Neutral antisite platinum on the germanium sublattice (PtGe) in orthorhombic platinum digermanide (PtGe2) (space group Pnnm) (24-atom cell) was studied in PBEsol, where its density of states within about 0.4 eV of the Fermi level equals 0.412 states/eV per atom. Within PBE, a neutral Si vacancy (site 3 of 4) in W3MoSi8 (space group P2/m) (24-atom cell) is found to have a density of states within about 0.4 eV of the Fermi level of 0.355 states/eV per atom. Within PBE, rock-salt HfN (space group Fm-3m) is found to have a density of states within about 0.4 eV of the Fermi level of 0.298 states/eV per atom. lautite (CuAsS) (space group Pnma) was studied in optB86b-vdW, where its density of states within about 0.4 eV of the Fermi level equals 0.100 states/eV per atom. A neutral interstitial nitrogen atom (N_i) in cubic Ir2Sr (space group Fd-3m) (24-atom cell) was studied in LDA, where its density of states within about 0.4 eV of the Fermi level equals 0.815 states/eV per atom. Within vdW-DF2, monoclinic Sn3TaSe8 (space group P2/m) is found to have a density of states within about 0.4 eV of the Fermi level of 0.252 states/eV per atom. A neutral O vacancy (site 1 of 6) in CuZnO2 (space group P3m1) (48-atom cell) was studied in r2SCAN, where its density of states within about 0.4 eV of the Fermi level equals 0.570 states/eV per atom. Substitutional antimony on the tin site (SbSn) (site 2 of 4) in orthorhombic Sn4SiGe5 (space group Imm2) (25% Sb) was studied in r2SCAN, where its density of states within about 0.4 eV of the Fermi level equals 0.237 states/eV per atom. Within PBE, substitutional gallium on the silicon site (GaSi) (8-fold site) in C49-titanium disilicide (under +1.5% of biaxial strain in the (010) plane, 12.5% Ga) is found to have a density of states within about 0.4 eV of the Fermi level of 0.300 states/eV per atom. Within PBEsol, trigonal InBP2 (space group P3m1) (remark: doubtful: the average over energy may be far from the value at the Fermi level itself, and can even change the other way) is found to have a density of states within about 0.4 eV of the Fermi level of 0.152 states/eV per atom. Substitutional oxygen on the nitrogen site (ON) in titanium(III) nitride (TiN) (1 in 16) was studied in PBE, where its density of states within about 0.4 eV of the Fermi level equals 0.418 states/eV per atom. Within r2SCAN, Mn substituting for Fe in FeCo5 (space group P-6m2) (25% Mn) is found to have a density of states within about 0.4 eV of the Fermi level of 0.895 states/eV per atom, a spin polarisation near the Fermi level of -71.26 %, a net spin moment of the cell of 45.65 μB and a largest spin moment on one atom of 3.169 μB. YNbV5Sn6 (space group Cmm2) was studied in PBE, where its density of states within about 0.4 eV of the Fermi level equals 0.662 states/eV per atom and its energy of mixing from YNb6Sn6 and YV6Sn6 in the P6/mmm structure equals 8.698 meV/atom. monoclinic ZrTaTeS3 (space group Pm) was studied in PBE+D3(BJ), where its density of states within about 0.4 eV of the Fermi level equals 0.400 states/eV per atom and its energy of mixing from TaZrS4 and TaZrTe4 in the P2/m structure equals 8.962 meV/atom. 211 MAX phase AlZr2C was studied in PBEsol, where its density of states within about 0.4 eV of the Fermi level equals 0.430 states/eV per atom. monoclinic NbTi4N5 (space group C2/m) was studied in rev-vdW-DF2, where its density of states within about 0.4 eV of the Fermi level equals 0.441 states/eV per atom. Within r2SCAN, substitutional niobium on the titanium site (NbTi) in orthorhombic titanium monosilicide (TiSi) (space group Cmmm) (1 in 16) is found to have a density of states within about 0.4 eV of the Fermi level of 0.575 states/eV per atom. A neutral Mo vacancy (site 2 of 2) in WMoN2 (space group Cm) (24-atom cell) was studied in PBEsol, where its density of states within about 0.4 eV of the Fermi level equals 0.435 states/eV per atom. Within LDA, substitutional calcium on the lanthanum site (CaLa) in tetragonal Pd2LaSb2 (space group P4/nmm) (1 in 6) is found to have a density of states within about 0.4 eV of the Fermi level of 0.401 states/eV per atom. Within PBE, substitutional iron on the nickel site (FeNi) in tetragonal CuNiTi (space group I4mm) (1 in 9) is found to have a density of states within about 0.4 eV of the Fermi level of 0.508 states/eV per atom. fcc calcium metal (space group Fm-3m) was studied in vdW-DF-cx, where its density of states within about 0.4 eV of the Fermi level equals 1.089 states/eV per atom, its Drude plasma energy (mean over directions) equals 4.527 eV and its resistivity times mean free path, ρλ (mean over directions) equals 11.22 10⁻¹⁶ Ω m². Within r2SCAN+D3(BJ)-ATM, a neutral carbon vacancy (VC) (site 1 of 2) in monoclinic Al2Zr5C3 (space group C2/m) (30-atom cell) is found to have a density of states within about 0.4 eV of the Fermi level of 0.380 states/eV per atom. Within LDA, orthorhombic ReW (space group Cmmm) is found to have a density of states within about 0.4 eV of the Fermi level of 0.829 states/eV per atom. trigonal NbZrHf4N6 (space group P3m1) was studied in r2SCAN, where its density of states within about 0.4 eV of the Fermi level equals 0.294 states/eV per atom.